Calculated properties

* Sc3S2 (R-3m, rhombohedral): LAK (remark: doubtful: it includes the strain energy of another functional's geometry) ΔH_f -1.61 eV per atom
* CaLaPt4 (F-43m, cubic): r2SCAN+SOC ΔH_f -1.08 eV per atom
* Ca2LaO2 (R-3m, rhombohedral): rVV10 ΔH_f -2.37 eV per atom
* MgZn4HgO6 (C2): PBEsol+D3(BJ) ΔH_f -1.41 eV per atom
* TaRh2 (Cmcm, orthorhombic): PET-OMat-S (machine-learned potential) ΔH_f -0.45 eV per atom
* Li2ZnGeTe4 (I-42m, tetragonal): rSCAN (remark: doubtful: it includes the strain energy of another functional's geometry) ΔH_f -0.59 eV per atom
* HfW2VC4 (I4/mmm, tetragonal): PBEsol ΔH_f -0.29 eV per atom
* VReS3Se (P3m1, trigonal): vdW-DF2 (remark: doubtful: a missing or small moment may come from starting with too little spin, or none) ΔH_f -0.64 eV per atom
* Rb3YBr6 (R-3, rhombohedral): SevenNet-0 (machine-learned potential) ΔH_f -1.97 eV per atom
* Sc2O (P63mc): r2SCAN+D3(BJ)-ATM ΔH_f -2.13 eV per atom
* YSc3C2 (R-3m, rhombohedral): MS-B86bl ΔH_f -0.47 eV per atom
* Ti3RhNi2 (P4/mmm, tetragonal): RPA@r2SCAN ΔH_f -0.47 eV per atom
* IrTiCu6 (P4/mmm, tetragonal): WC (remark: doubtful: it includes the strain energy of another functional's geometry) ΔH_f 0.09 eV per atom
* Ti2Pt2Pd2InAl (P-4m2): r2SCAN ΔH_f -0.84 eV per atom
* AgBTe2 (I-42d, tetragonal): OFR2 ΔH_f 0.13 eV per atom
* Al6CuNi5 (Immm, orthorhombic): SevenNet-0 (machine-learned potential) ΔH_f -0.47 eV per atom
* NaGaPH (P3m1, trigonal): RPA@r2SCAN ΔH_f -0.45 eV per atom
* RhNiAs (F-43m, cubic): PET-OMat-S (machine-learned potential) ΔH_f -0.30 eV per atom
* CsYTeSe (R3m, rhombohedral): PET-MAD-S 1.6 (machine-learned potential) ΔH_f -1.85 eV per atom
* Sc3RhAl3Sn2 (P-62m, hexagonal): LDA ΔH_f -0.75 eV per atom
* Cs2TeN2 (R-3m, rhombohedral): r2SCAN ΔH_f -0.77 eV per atom
* Cd3STe2 (C2, monoclinic): MACE-MPA-0 (machine-learned potential) ΔH_f -0.40 eV per atom
* NaZn2GaO4 (I-42m, tetragonal): WC ΔH_f -1.71 eV per atom
* MgCdSi2P4 (I-4, tetragonal): r2SCAN ΔH_f -0.41 eV per atom